Simulation summary

HSE06 predicts that lead diselenide in Pnnm, orthorhombic has a median of the energy distribution of optical transitions of 4.292 eV.